Relaxed structures from a DFT study of O on P's site next to interstitial H in InP (F-43m)

They can include metastable forms, forms that only their symmetry keeps from distorting, and reference structures, such as a clean host or a free molecule. Many lattices were held, and may come from another functional. Learned potentials proposed many of the starting structures, and made any amorphous part.

A supercell with the defect (1 H, 108 In, 1 O and 107 P atoms, charge +1, net moment 1 μB), relaxed in HSE06:
217
Lattice="0 0 17.7201 0 17.7203 0 -17.7203 0 0" pbc="T T T"
In -8.858 2.954 0.002
In -5.905 5.903 0.001
In -14.766 8.864 0.002
In -8.859 8.861 0
In -2.956 8.854 0
In -11.818 11.815 0
In -0.004 11.799 0.004
In -8.868 14.764 0
In -5.921 17.715 0.004
In -2.999 14.718 0.083
H -1.281 16.429 1.289
P -4.378 1.42 1.464
P -16.202 1.518 1.464
P -10.337 1.478 1.476
P -13.273 4.448 1.478
P -7.364 4.41 1.48
P -1.473 4.436 1.472
P -16.243 7.385 1.476
P -10.331 7.389 1.483
P -4.432 7.38 1.478
P -7.386 10.334 1.485
P -1.481 10.329 1.481
P -13.311 10.357 1.48
P -16.299 13.342 1.465
P -10.341 13.289 1.478
P -4.459 13.26 1.532
P -13.284 16.248 1.473
P -7.393 16.239 1.48
O -1.849 15.856 1.859
In -14.765 0.002 2.933
In -5.878 2.924 2.949
In -17.717 2.956 2.932
In -8.868 0 2.955
In -11.817 2.95 2.952
In -14.771 5.904 2.952
In -8.856 5.894 2.951
In -2.952 5.908 2.952
In -5.916 8.845 2.955
In -11.826 8.864 2.952
In 0 8.853 2.956
In -14.796 11.842 2.95
In -8.875 11.804 2.955
In -2.974 11.76 2.974
In -5.961 14.746 2.973
In -0.086 14.718 3.001
In -11.813 14.768 2.953
In -3 17.636 2.999
P -1.464 1.419 4.377
P -13.299 1.47 4.425
P -7.377 1.47 4.423
P -16.25 4.421 4.425
P -10.339 4.423 4.428
P -4.422 4.418 4.421
P -13.297 7.382 4.428
P -7.388 7.371 4.433
P -1.478 7.38 4.432
P -16.25 10.343 4.424
P -10.349 10.332 4.434
P -13.302 13.298 4.422
P -10.341 16.243 4.432
P -16.3 16.254 4.378
P -4.45 10.31 4.45
P -7.41 13.27 4.45
P -1.531 13.258 4.462
P -4.459 16.188 4.459
In -11.818 0 5.905
In -5.919 0.002 5.918
In -2.95 2.923 5.877
In -14.769 2.951 5.903
In -8.858 2.952 5.903
In -11.814 5.906 5.903
In -5.905 5.896 5.905
In 0 5.902 5.905
In -2.955 8.845 5.916
In -14.769 8.862 5.903
In -8.866 8.854 5.907
In -17.717 11.8 5.921
In -11.824 11.814 5.906
In -5.918 11.802 5.918
In -14.796 14.77 5.878
In -8.875 14.765 5.916
In -0.005 17.715 5.921
In -2.974 14.746 5.96
P -16.247 1.474 7.38
P -10.335 1.473 7.377
P -4.424 1.47 7.377
P -13.292 4.428 7.377
P -7.382 4.423 7.382
P -1.48 4.409 7.363
P -16.248 7.385 7.377
P -10.341 7.379 7.384
P -4.433 7.371 7.388
P -13.297 10.338 7.382
P -7.393 10.327 7.393
P -1.485 10.333 7.387
P -16.25 13.296 7.378
P -10.348 13.287 7.388
P -4.451 13.27 7.41
P -13.31 16.24 7.364
P -7.386 16.235 7.386
P -1.481 16.239 7.392
In -14.767 -0.001 8.857
In -8.859 0.001 8.859
In -2.956 0 8.867
In -11.809 2.956 8.853
In -5.903 2.952 8.857
In -0.002 2.954 8.857
In -14.765 5.911 8.853
In -8.858 5.905 8.858
In -2.951 5.894 8.856
In -11.815 8.862 8.858
In -5.907 8.854 8.866
In 0.001 8.861 8.86
In -14.768 11.817 8.858
In -8.866 11.813 8.866
In -2.955 11.804 8.875
In -11.826 14.769 8.856
In -5.916 14.765 8.875
In 0 14.764 8.868
P -13.285 1.477 10.326
P -7.377 1.473 10.334
P -1.476 1.478 10.336
P -16.244 4.435 10.326
P -10.334 4.429 10.334
P -4.428 4.424 10.338
P -13.291 7.386 10.334
P -7.384 7.379 10.341
P -1.483 7.389 10.331
P -16.247 10.343 10.335
P -10.341 10.336 10.341
P -4.434 10.332 10.349
P -13.296 13.292 10.338
P -7.388 13.287 10.349
P -1.478 13.289 10.341
P -16.243 16.244 10.336
P -10.331 16.238 10.331
P -4.432 16.243 10.341
In -17.715 0.006 11.808
In -11.801 0.004 11.801
In -5.906 0 11.818
In -14.756 2.964 11.796
In -8.853 2.956 11.809
In -2.952 2.95 11.816
In -17.716 5.919 11.801
In -11.809 5.912 11.808
In -5.903 5.906 11.814
In -14.764 8.867 11.809
In -8.858 8.862 11.815
In -2.951 8.864 11.826
In -11.814 11.817 11.814
In -5.906 11.814 11.824
In 0 11.815 11.818
In -14.77 14.768 11.816
In -8.856 14.769 11.826
In -2.953 14.768 11.812
P -16.233 1.488 13.273
P -10.327 1.477 13.284
P -4.426 1.471 13.299
P -13.285 4.436 13.284
P -7.377 4.429 13.292
P -1.479 4.448 13.272
P -16.244 7.394 13.285
P -10.334 7.386 13.291
P -4.428 7.382 13.296
P -13.292 10.343 13.292
P -7.382 10.338 13.297
P -1.48 10.356 13.31
P -16.249 13.294 13.298
P -10.339 13.293 13.297
P -4.422 13.298 13.302
P -13.273 16.242 13.272
P -7.364 16.241 13.31
P -1.473 16.248 13.284
In -14.729 0.025 14.729
In -17.696 2.992 14.728
In -8.858 -0.001 14.766
In -2.933 0.003 14.764
In -11.797 2.964 14.756
In -5.903 2.952 14.768
In -14.756 5.924 14.756
In -8.853 5.912 14.765
In -2.952 5.904 14.77
In -11.809 8.867 14.765
In -5.903 8.862 14.768
In -0.002 8.863 14.766
In -14.768 11.817 14.768
In -8.858 11.817 14.768
In -2.95 11.842 14.796
In -17.716 14.788 14.763
In -11.816 14.769 14.77
In -5.879 14.771 14.796
P -13.273 1.488 16.233
P -7.38 1.475 16.246
P -1.463 1.519 16.201
P -16.233 4.447 16.233
P -10.327 4.436 16.244
P -4.426 4.422 16.25
P -13.285 7.394 16.244
P -7.377 7.386 16.247
P -1.476 7.384 16.243
P -16.246 10.34 16.246
P -10.335 10.343 16.247
P -4.424 10.343 16.25
P -13.299 13.295 16.25
P -7.378 13.297 16.25
P -10.337 16.245 16.242
P -16.202 16.257 16.202
P -1.464 13.342 16.298
P -4.377 16.255 16.299
In -17.61 0.11 17.61
In -11.809 0.005 17.715
In -14.729 2.991 17.696
In -2.933 2.956 17.716
In -17.715 5.912 17.715
In -11.801 5.919 17.717
In -5.919 11.802 17.717
In -14.764 14.787 17.717
